| Formula | Space group | System | Method | Mean outward shift of the defect site's first shell of neighbours [Å] | Largest shift of a host atom [Å] |
|---|---|---|---|---|---|
| Al5P3As2 | C2 | neutral P vacancy (site 1 of 2), 30-atom cell | HSE06 | -0.216 | 0.298 |
| Ga2Sc5N7 | #12 | neutral Vac(N) center (site 4 of 4), 42-atom supercell | r2SCAN | 0.061 | 0.098 |
| AlGaMgO4 | #8 | neutral Mg(Ga) center, 28-atom supercell | r2SCAN | 0.054 | 0.078 |
| Al4Ga3MgBa2 | #115 | neutral Vac(Al) center (site 2 of 3), 30-atom supercell | r2SCAN | 0.088 | 0.147 |